{"formula": "YAg2Zn2", "sg": "I4/mmm", "xc": "LDA", "density of states within about 0.2 eV of the Fermi level [states/eV per atom]": 0.548}
{"formula": "CuPdP", "sg": "F-43m", "xc": "WC", "density of states within about 0.2 eV of the Fermi level [states/eV per atom]": 0.504, "mean Fermi velocity [10⁵ m/s]": 7.642}
{"formula": "Mo5Al", "sg": "Cmmm", "case": "at the lattice parameters of Ta5Al", "xc": "PBEsol", "density of states within about 0.2 eV of the Fermi level [states/eV per atom]": 1.008}
{"formula": "Sc4AgZn", "sg": "P4/mmm", "xc": "LDA", "density of states within about 0.2 eV of the Fermi level [states/eV per atom]": 1.691}
{"formula": "Cu2CdPbS2Se2", "sg": "C2", "case": "shear strain of +2.4% between the [010] and [100] directions", "xc": "SG4", "density of states within about 0.2 eV of the Fermi level [states/eV per atom]": 0.241, "energy relative to the unstrained cell [meV/atom]": 1.048, "shear stress [GPa]": 0.605}
{"formula": "Mn2CoIn", "sg": "F-43m", "xc": "AM05", "remark": "not the ground state", "density of states within about 0.2 eV of the Fermi level [states/eV per atom]": 0.896, "mean Fermi velocity [10⁵ m/s]": 2.622, "spin polarisation near the Fermi level [%]": -41.61, "largest spin moment on one atom [μB]": 3.309}
{"formula": "PdCu2Sn4", "sg": "R-3m", "xc": "r2SCAN+SOC", "density of states within about 0.2 eV of the Fermi level [states/eV per atom]": 0.349}
{"formula": "ZrPd3Au2", "sg": "Cmmm", "case": "-1% biaxial strain in the (001) plane", "xc": "LAK", "density of states within about 0.2 eV of the Fermi level [states/eV per atom]": 0.334}
{"formula": "Ca2FeAgO6", "sg": "R-3", "xc": "HSE06", "density of states within about 0.2 eV of the Fermi level [states/eV per atom]": 0.155, "spin polarisation near the Fermi level [%]": 6.87, "largest spin moment on one atom [μB]": 3.038}
{"formula": "Au5Sn", "sg": "R32", "case": "uniaxial strain ∥ [0001]: -0.75%", "xc": "HSE06", "density of states within about 0.2 eV of the Fermi level [states/eV per atom]": 0.224, "energy relative to the unstrained cell [meV/atom]": 0.372, "uniaxial stress, positive in tension [GPa]": -0.685}
{"formula": "NbSi3C4", "sg": "R3m", "xc": "rev-vdW-DF2", "density of states within about 0.2 eV of the Fermi level [states/eV per atom]": 0.390}
{"formula": "Hf4Pd", "sg": "I4/mmm", "case": "at the lattice parameters of Ti4Pd", "xc": "optB86b-vdW", "density of states within about 0.2 eV of the Fermi level [states/eV per atom]": 0.781}
{"formula": "ordered MnS0.75Te0.25", "sg": "Cm", "xc": "PBEsol", "remark": "not the ground state", "density of states within about 0.2 eV of the Fermi level [states/eV per atom]": 0.674, "spin polarisation near the Fermi level [%]": -53.52, "largest spin moment on one atom [μB]": 4.291}
{"formula": "ZrMoSe4", "sg": "C2/m", "xc": "rVV10", "density of states within about 0.2 eV of the Fermi level [states/eV per atom]": 0.636, "spin polarisation near the Fermi level [%]": 4.23, "shear modulus (Hill average) [GPa]": 23.61, "Young's modulus (Hill average) [GPa]": 58.12, "largest spin moment on one atom [μB]": 0.560, "Poisson's ratio (Hill average)": 0.231}
{"formula": "AlBNP", "sg": "Pmm2", "case": "-1.2% uniaxial strain along [001]", "xc": "r2SCAN", "density of states within about 0.2 eV of the Fermi level [states/eV per atom]": 0.148, "Drude plasma energy (mean over directions) [eV]": 5.679, "resistivity times mean free path, ρλ (mean over directions) [10⁻¹⁶ Ω m²]": 15.31, "energy relative to the unstrained cell [meV/atom]": 1.096, "uniaxial stress, positive in tension [GPa]": -2.513, "mean Fermi velocity [10⁵ m/s]": 8.943}
{"formula": "PdNi2In", "sg": "P4/mmm", "xc": "BLYP", "density of states within about 0.2 eV of the Fermi level [states/eV per atom]": 1.035, "mean Fermi velocity [10⁵ m/s]": 2.371, "spin polarisation near the Fermi level [%]": -55.72, "largest spin moment on one atom [μB]": 0.309}
{"formula": "Ti2TaW2N5", "sg": "P3m1", "xc": "OFR2", "density of states within about 0.2 eV of the Fermi level [states/eV per atom]": 0.415}
{"formula": "W2GaC", "sg": "P6_3/mmc", "xc": "MS-PBEl", "density of states within about 0.2 eV of the Fermi level [states/eV per atom]": 0.523}
{"formula": "SrAl2", "sg": "I4_1/amd", "case": "at the lattice parameters of SrZn2", "xc": "r2SCAN", "density of states within about 0.2 eV of the Fermi level [states/eV per atom]": 0.635, "Drude plasma energy (mean over directions) [eV]": 4.009, "Drude plasma energy (in the basal plane) [eV]": 4.136, "Drude plasma energy (along c) [eV]": 3.743, "resistivity times mean free path, ρλ (mean over directions) [10⁻¹⁶ Ω m²]": 15.12, "resistivity times mean free path, ρλ (in the basal plane) [10⁻¹⁶ Ω m²]": 14.05}
{"formula": "ordered Sn0.5Si0.125Ge0.375", "sg": "P3m1", "xc": "PBEsol", "density of states within about 0.2 eV of the Fermi level [states/eV per atom]": 0.037}
{"formula": "LaHf2Ni", "sg": "P4/mmm", "xc": "r2SCAN", "density of states within about 0.2 eV of the Fermi level [states/eV per atom]": 1.131, "Drude plasma energy (mean over directions) [eV]": 3.952, "Drude plasma energy (in the basal plane) [eV]": 4.048, "Drude plasma energy (along c) [eV]": 3.753, "resistivity times mean free path, ρλ (mean over directions) [10⁻¹⁶ Ω m²]": 12.75, "resistivity times mean free path, ρλ (in the basal plane) [10⁻¹⁶ Ω m²]": 12.88}
{"formula": "PdMn7", "sg": "Fm-3m", "case": "-2% isotropic strain within the (001) plane", "xc": "HSE06", "density of states within about 0.2 eV of the Fermi level [states/eV per atom]": 0.395, "spin polarisation near the Fermi level [%]": 37.37, "largest spin moment on one atom [μB]": 3.553}
{"formula": "HfZn3", "sg": "Pm-3m", "xc": "r2SCAN", "density of states within about 0.2 eV of the Fermi level [states/eV per atom]": 0.585, "mean Fermi velocity [10⁵ m/s]": 5.033}
{"formula": "NiAs-type titanium monosulphide", "case": "-3.6% uniaxial deformation along [1-100], cell otherwise fixed", "xc": "HSE06", "density of states within about 0.2 eV of the Fermi level [states/eV per atom]": 0.257, "mean Fermi velocity [10⁵ m/s]": 3.627, "energy relative to the unstrained cell [meV/atom]": 13.29, "uniaxial stress, positive in tension [GPa]": -9.302}